First-principles data

According to r2SCAN, V_O defect in a stack of m-HfO$_2$(010) sandwiched between TiN(001) electrodes, with added O at an areal density of 3.7 nm⁻² (in the m-HfO$_2$ dielectric, 10.0 Å from the terminating plane of the electrode at interface 1, first shell of 3 Hf, density per area 9.4×10¹³ cm⁻²) (remark: one site in one model; includes a wider rearrangement of the stack; not checked against measurements) has a formation energy at the electrode's Fermi level (against O2 molecules) of 6.27 eV, a scavenging energy to move this site's O into the electrode (negative if favourable) (on an inner site of the electrode's N, which is pushed towards the interface or into it) of 7.19 eV, a scavenging energy to move this site's O into the electrode (negative if favourable) (in a vacancy of N that the electrode already has) of 1.92 eV and an energy to move this site's O to the nearer interface (negative if favourable) of 3.95 eV. According to r2SCAN, F on O's site in a stack of amorphous ZrO2 between TiN(001) electrodes with 5.2 more O per nm² (1.9 Å from the electrode's outer plane at interface 1, at a site bonded to 1 Ti + 2 Zr, 8.6×10¹³ per cm²) (remark: one site in one model; not checked against measurements) has a formation energy at the electrode's Fermi level (against F2 molecules and O2 molecules) of -0.38 eV. At the r2SCAN level, H_i in a stack of amorphous Al$_2$O$_3$ between Mo(110) electrodes at 6.2 excess O per square nanometre (1.1 Å from the outermost atomic plane of the electrode at interface 1, 8.9×10¹³ cm⁻²) (remark: one site in one model; not checked against measurements) shows a formation energy at the electrode's Fermi level (against H2 molecules) of -0.55 eV. According to PBEsol, interstitial N in a stack of orthorhombic Hf0.5Zr0.5O2 between TiN(111) electrodes with 5.6 more O per nm² (1.4 Å from the outermost atomic plane of the electrode at interface 2, 6.3×10¹³ cm⁻²) (remark: one site in one model; the defect moves or rebonds away from this site; not checked against measurements) has a formation energy at the electrode's Fermi level (against N2 molecules) of -1.24 eV.